Crystal & System & Functional & Remark & Result \\
\hline
interstitial oxygen near the interface between amorphous Al₂O₃ and the underlying amorphous In₃GaZn₂O₈ & distance 2.3 Å into a-Al₂O₃ from interface 1, bonding: 2 O (q = +2), 1 Al + 1 In + 1 Zn (q = -2) & DFT-HSE06 & one site in one model; its depth differs with its charge; this method missed its lab check & 17O isotropic hyperfine interaction at the main spin-bearing atom, charge state -1 -43.5 MHz \\
interstitial O near the interface of amorphous HfO2 on amorphous In2O3 & 1.4 Å into the amorphous In2O3 from interface 1, bonded to 2 In + 1 O at charge +2, bonded to 4 In at charge -2 & DFT-HSE06 & one site in one model; this method missed its lab check & 17O isotropic hyperfine interaction at the main spin-bearing atom, charge state -1 -53.9 MHz \\
interstitial oxygen near the interface between amorphous HfO₂ and the underlying amorphous InGaZn₄O₇ & site in a-InGaZn₄O₇ at 1.0 Å from interface no. 2, bound to 2 O in the +2 state and to 2 Hf plus 1 Zn in the -2 state & DFT-HSE06 & one site in one model; its depth differs with its charge; this method missed its lab check & 17O isotropic hyperfine interaction at the main spin-bearing atom, charge state -1 -45.7 MHz \\
near-interface O interstitial in the o-Hf₀.₅Zr₀.₅O₂(100)/a-Al₂O₃ stack & d = 2.4 Å from interface 1 into a-Al₂O₃, bonding: 4 Al (q = 0), 3 Al (q = -2) & DFT-HSE06 & one site in one model; this method missed its lab check & 17O isotropic hyperfine interaction at the main spin-bearing atom, charge state -1 -49.6 MHz \\
Zn_Al defect near the interface between amorphous Al₂O₃ and the amorphous InGa₃Zn₂O₈ beneath it & a-Al₂O₃ side, 1.5 Å from interface 1, site with 4 O nearest neighbors & DFT-HSE06 & one site in one model; this method missed its lab check & 17O isotropic hyperfine interaction at the main spin-bearing atom, charge state 0 -51.5 MHz \\
Ge_Hf defect near the interface between amorphous HfO₂ and the amorphous SiO₂ beneath it & a-HfO₂ side, 0.1 Å from interface 2, site with 7 O nearest neighbors & DFT-HSE06 & one site in one model; this method missed its lab check & 17O isotropic hyperfine interaction at the main spin-bearing atom, charge state +1 -53.5 MHz \\
interstitial oxygen near the interface between amorphous ZrO₂ and the underlying amorphous Al₂O₃ & 4.3 Å inward from interface 1 in amorphous ZrO₂, bonded to 1 O + 2 Zr at q = +2 and to 3 Zr at q = -2 & DFT-HSE06 & one site in one model; its depth differs with its charge; this method missed its lab check & 17O isotropic hyperfine interaction at the main spin-bearing atom, charge state +1 -52.1 MHz \\
S replacing a dangling-bond N atom whose three back-bonds go to Ga, near the SiO₂/GaN interface on the polar faces of GaN & 1.1 Å deep in GaN, interface 2, N-face (000-1) GaN/SiO₂ & DFT-HSE06 & one site in one model; this method missed its lab check & 17O isotropic hyperfine interaction at the main spin-bearing atom, charge state +1 -49.2 MHz \\
an In vacancy with added 2 H near the interface of amorphous Al2O3 on bixbyite In2O3(001) & 3.7 Å into the bixbyite In2O3 from interface 1 & DFT-HSE06 & one site in one model; this method missed its lab check & 17O isotropic hyperfine interaction at the main spin-bearing atom, charge state +1 -24.2 MHz \\
near-interface O interstitial in the o-Hf₀.₅Zr₀.₅O₂(100)/a-SiO₂ stack & d = 4.8 Å from interface 1 into a-SiO₂, bonding: 2 Si (q = 0), 2 Si (q = -2) & DFT-HSE06 & one site in one model; the defect moves or rebonds away from this site; its depth differs with its charge; this method missed its lab check & 17O isotropic hyperfine interaction at the main spin-bearing atom, charge state -1 -49.5 MHz \\